gas-phase transition state leading from Ru(CH₂CHCH₂)₂ and CH₃OH to the oxidative-addition product RuH(CH₂CHCH₂)₂(CH₃O), singlet path; ωB97X-D3(BJ); length of the breaking O–H bond 1.53 angstrom; Mayer bond order for the O-H bond being cleaved 0.23; Ru···O separation in the nascent bond 2.10 angstrom; Mayer bond index for the forming Ru-O bond 0.49; Ru···H separation in the nascent bond 1.56 angstrom; Mayer bond index for the forming Ru-H bond 0.65
reactant complex of the gas-phase oxidative addition CuCp + CH3OH → CuH(CH3O)Cp, singlet; ωB97X-D3(BJ); O-H internuclear distance for the bond broken in going from reactants to products 0.96 angstrom; Mayer bond order of the O–H bond broken in the reaction 0.94; d(Cu–O) for the bond formed by the reaction 1.99 angstrom; copper-oxygen bond order from Mayer analysis for the bond that the reaction forms 0.38; d(Cu–H) for the bond formed by the reaction 2.52 angstrom; copper-hydrogen bond order from Mayer analysis for the bond that the reaction forms 0.00
reactant complex (RC) of the oxidative addition IrCl₃(g) + H₂O(g) → IrH(OH)Cl₃(g), triplet; ωB97X-D3(BJ); O-H internuclear distance for the bond broken in going from reactants to products 0.97 angstrom; Mayer bond order of the O–H bond broken in the reaction 0.94; d(Ir–O) for the bond formed by the reaction 2.09 angstrom; iridium-oxygen bond order from Mayer analysis for the bond that the reaction forms 0.42; d(Ir–H) for the bond formed by the reaction 2.65 angstrom; iridium-hydrogen bond order from Mayer analysis for the bond that the reaction forms 0.00
reactant complex (RC) of the oxidative addition Pt(CH₃)₂(CO)(g) + H₂O(g) → PtH(CH₃)₂(OH)(CO)(g), singlet; ωB97X-D3(BJ); O-H internuclear distance for the bond broken in going from reactants to products 0.97 angstrom; Mayer bond order of the O–H bond broken in the reaction 0.96; d(Pt–O) for the bond formed by the reaction 2.28 angstrom; platinum-oxygen bond order from Mayer analysis for the bond that the reaction forms 0.24; d(Pt–H) for the bond formed by the reaction 2.65 angstrom; platinum-hydrogen bond order from Mayer analysis for the bond that the reaction forms 0.00